Calculated properties

DFT (r2SCAN) run on In3Ga3N5As (Cm), C substituting for N (site 4 of 5), 1 in 15 (remark: doubtful) finished: substitutional energy = 1.11 eV
DFT-PBEsol run on chalcopyrite AgGaTe2, In atom occupying a Ga lattice site (In_Ga), on 1 of 8 sublattice sites finished: substitutional energy = 0.07 eV
DFT (LDA) run on Al2As3In (Cc), Ge atom occupying an In lattice site (Ge_In), on 1 of 8 sublattice sites (remark: doubtful: it includes the strain energy of another functional's geometry) finished: substitutional energy = 1.17 eV
r2SCAN+SOC run on AlSi2Ta5 (Fmmm), Pb atom occupying an Al lattice site (Pb_Al), on 1 of 4 sublattice sites finished: substitutional energy = 2.12 eV